First-principles data

A (10-10)-oriented surface of silver(I) chloride (AgCl) in P6_3mc, #186 (slab thickness = 10.9 Å) was studied in rSCAN, where its electron affinity equals 4.84 eV. As measured, AgCl (Fm-3m) has an electron affinity of 3 eV.
A two-dimensional (2D) nanosheet of bismuth(III) telluride (Bi2Te3) in R-3m, #166 (2 monolayers) was studied in vdW-DF-cx, where its electron affinity equals 4.53 eV. Measurements on Bi2Te3 (R-3m) find an electron affinity of 5.2 eV.
Within rev-vdW-DF2, the (11-20) surface of Al3InAsSb3 in R3m (8.7 Å film) is found to have an electron affinity of 4.24 eV.
A two-dimensional (2D) nanosheet of ScSbSe2Te in R3m, #160 (1-layer) was studied in HSE06 (remark: doubtful), where its electron affinity equals 3.92 eV.
A two-dimensional (2D) nanosheet of Bi4SSe5 in C2/m, #12 (1-layer) was studied in LDA, where its electron affinity equals 5.34 eV.
a (0001)-oriented hexagonal sodium bismuthide surface in P6_3/mmc, #194 (slab thickness = 14.4 Å) was studied in PBEsol, where its electron affinity equals 2.80 eV.
a (11-20)-oriented AlInPAs surface in P3m1, #156 (slab thickness = 4.1 Å) was studied in WC, where its electron affinity equals 3.66 eV.
Within PBE, a (11-20)-oriented surface of lithium tantalum niobium oxide Li2TaNbO6 in R-3, #148 (slab thickness = 5.2 Å) is found to have an electron affinity of 3.59 eV.